{"formula": "2H-molybdenum disulfide", "sg": "P6₃/mmc", "case": "carbon–carbon complex (C_S–C_S), 2H polytype, at the measured lattice, charge -2, D3h symmetry, local vibrational mode: the 2nd highest of 4, shared by the defect's C and C, 2-fold degenerate", "xc": "DFT (r2SCAN)", "harmonic vibrational wavenumber [cm⁻¹]": 703, "harmonic vibrational frequency with carbon-13 substituted for both of the defect's carbon-12 atoms [cm⁻¹]": 679}
{"formula": "4H-SiC", "sg": "P63mc", "case": "Mg on Si's site next to N on C's site, 4H polytype, charge +1, spin 1, on the hexagonal site of C and the quasi-cubic site of Si, about Cs symmetry, nucleus: Si with 4 C at 1.85 to 1.88 Å, 1.85 Å from the atom with the most spin, mean of 2 alike, the higher in isotropic coupling's size of 2 such", "xc": "PBEsol on HSE06 geometries", "remark": "the isotropic part lacks core polarization", "²⁹Si a_iso [MHz]": 8.28, "²⁹Si dipolar hyperfine coupling T (A∥ = a_iso + 2T) [MHz]": 0.23}